DFT results

HSE06+D3 predicts that Ca4Cl3FAt4 (No. 121) (remark: doubtful: the cell and its end members may not have kept one structure) has a formation energy referenced to the P4/nmm phases of CaFAt and CaClAt of 43.20 meV atom⁻¹.